Simulation summary

When Sb_Si in Al₂CaSiO₆ in Cc (1 out of 4) is calculated with r2SCAN0, the theoretical highest occupied to lowest unoccupied eigenvalue gap is 2.943 eV, the total spin moment per cell is 1 μ_B and the largest on-site spin moment is 0.360 μ_B.
We ran HSE06 on a substitutional vanadium impurity at the Sn site in chalcopyrite zinc tin phosphide (1 out of 8) and found that its theoretical highest occupied to lowest unoccupied eigenvalue gap is 0.856 eV, its total spin moment per cell is 1 μ_B and its largest on-site spin moment is 1.194 μ_B.
When Si_Sb (10-fold site) in AuKRbSb in Amm2 (1 out of 8) is calculated with HSE12, the theoretical highest occupied to lowest unoccupied eigenvalue gap is 0.938 eV, the total spin moment per cell is 1 μ_B and the largest on-site spin moment is 0.214 μ_B.
When β-V₂BaP₄O₁₄ is calculated with r2SCANh, the theoretical highest occupied to lowest unoccupied eigenvalue gap is 2.327 eV and the largest on-site spin moment is 1.637 μ_B.
We ran PBEsol on a neutral Ge vacancy (site 2 of 3) in SnGeTe2 in C2 (36-atom cell) and found that its theoretical highest occupied to lowest unoccupied eigenvalue gap is 0.000 eV.
When P substituting for O (site 2 of 3) in Al4CO4 in Cmc21 (1 in 16) is calculated with HSE06, the theoretical highest occupied to lowest unoccupied eigenvalue gap is 0.000 eV.
We ran PBEsol on neutral V_N (site 3 of 5) in Al₅InN₅P in Cm (36-atom supercell) and found that its theoretical highest occupied to lowest unoccupied eigenvalue gap is 0.000 eV.
We ran RS-DDH on Hf substituting for Ta in InTaO4 in C2/m (1 in 6) and found that its theoretical highest occupied to lowest unoccupied eigenvalue gap is 3.036 eV, its total spin moment per cell is 1 μ_B and its largest on-site spin moment is 0.837 μ_B.
We ran RS-DDH+SOC on neutral V_Se (6-fold site) in Ge₇SSe₂Te₄ in Cm (42-atom supercell) and found that its theoretical highest occupied to lowest unoccupied eigenvalue gap is 0.134 eV.
We ran rVV10 on P substituting for S (1-fold site) in BiSbOS2 in P4/nmm (25% P) (remark: doubtful: the moment doesn't fit the electron count, so bands are partly filled on this k-mesh) and found that its theoretical highest occupied to lowest unoccupied eigenvalue gap is 0.000 eV.
When In₄As₃Sb in P-4m2 is calculated with HSE06, the theoretical highest occupied to lowest unoccupied eigenvalue gap is 0.158 eV.
When Ta substituting for Ge (site 2 of 2) in Ge in P43212 (8.33% Ta) is calculated with HSE06, the theoretical highest occupied to lowest unoccupied eigenvalue gap is 0.000 eV.
We ran HSE06 on Sb_Cd in CdMgSi₂P₄ in I-4 (1 out of 4) and found that its theoretical highest occupied to lowest unoccupied eigenvalue gap is 0.000 eV.
When P_Te (site 3 of 4) in TaTe₄I in P-1 (with 12.5% phosphorus) is calculated with r2SCAN+D3(BJ), the theoretical highest occupied to lowest unoccupied eigenvalue gap is 0.000 eV.
When Li substituting for Zn (4-fold site) in Zn2VO4 in Imma (1 in 8) is calculated with HISS, the theoretical highest occupied to lowest unoccupied eigenvalue gap is 1.496 eV, the total spin moment per cell is 3 μ_B and the largest on-site spin moment is 0.827 μ_B.
We ran HSE06 on Br_Te (site 3 of 3) in Ag₂BaGeSeTe₃ in P1 (1 out of 12) and found that its theoretical highest occupied to lowest unoccupied eigenvalue gap is 0.000 eV.
When C substituting for In (site 2 of 2) in In2Te5 in P1 (1 in 8) is calculated with rVV10, the theoretical highest occupied to lowest unoccupied eigenvalue gap is 0.000 eV.
When Pb substituting for Ga (site 2 of 4) in In2Ga4P5As in P3m1 (25% Pb) is calculated with PBEsol, the theoretical highest occupied to lowest unoccupied eigenvalue gap is 0.000 eV.
When neutral V_N (site 4 of 6) in AlInSc₄N₆ in Pmm2 (48-atom supercell) is calculated with PBEsol, the theoretical highest occupied to lowest unoccupied eigenvalue gap is 0.000 eV.
We ran MS2 on a neutral Te interstitial in SnGe5Te6 in Cm (36-atom cell) and found that its theoretical highest occupied to lowest unoccupied eigenvalue gap is 0.077 eV.
We ran PBEsol on B_Si (site 2 of 3) in Si₆CGe₅ in C2 (1 out of 24) and found that its theoretical highest occupied to lowest unoccupied eigenvalue gap is 0.000 eV.
We ran HSE06 on Al₂Sr₃Ge₄ in C2/m and found that its theoretical highest occupied to lowest unoccupied eigenvalue gap is 0.000 eV.
When lithium titanium pyrophosphate (LiTiP₂O₇) in P2₁ is calculated with CAM-B3LYP, the theoretical highest occupied to lowest unoccupied eigenvalue gap is 6.840 eV and the largest on-site spin moment is 0.775 μ_B.
We ran r²SCAN on a neutral Sb vacancy (site 1 of 2) in Al6PAs3Sb2 in P3m1 (48-atom cell) and found that its theoretical highest occupied to lowest unoccupied eigenvalue gap is 0.000 eV.
We ran HISS on Fe_Ni in nickel diselenite (NiSe₂O₅) in C2/c (1 out of 4) and found that its theoretical highest occupied to lowest unoccupied eigenvalue gap is 4.388 eV, its total spin moment per cell is 2 μ_B and its largest on-site spin moment is 3.640 μ_B.
We ran N12-SX on Bi_As (site 2 of 2) in CaAs₂ in P2₁/m (1 out of 16) and found that its theoretical highest occupied to lowest unoccupied eigenvalue gap is 0.000 eV.
We ran LDA on As substituting for Se (site 3 of 5) in Hf2Zr3Se10 in P-1 (1 in 20) and found that its theoretical highest occupied to lowest unoccupied eigenvalue gap is 0.000 eV.
We ran r²SCAN on neutral N_P in Al₃GaN₃P in Amm2 (64-atom supercell) and found that its theoretical highest occupied to lowest unoccupied eigenvalue gap is 0.148 eV.
When Ti_Al (site 2 of 5) in Al₅GaAs₃Sb₃ in Pm (1 out of 20) is calculated with PBEsol, the theoretical highest occupied to lowest unoccupied eigenvalue gap is 0.024 eV.
We ran HSE06 on Ge_Ga (site 1 of 4) in Ga₄In₄PSb₇ in Pm (1 out of 8) and found that its theoretical highest occupied to lowest unoccupied eigenvalue gap is 0.000 eV.
When Zn_Al (site 1 of 4) in Al₂GaAsSb₂ in P3m1 (1 out of 16) is calculated with LDA, the theoretical highest occupied to lowest unoccupied eigenvalue gap is 0.000 eV.
When elpasolite ErNaRb₂F₆ is calculated with HSE06, the theoretical highest occupied to lowest unoccupied eigenvalue gap is 6.469 eV and the largest on-site spin moment is 2.937 μ_B.